Simulation summary

We ran ωB97X-D3(BJ) on gaseous OsBr2⁺ (sextet, cation of: osmium dibromide) and found that its distance from the osmium centre to a ligand bromine atom is 2.316 Å and its θ(Br–Os–Br) is 148 degrees.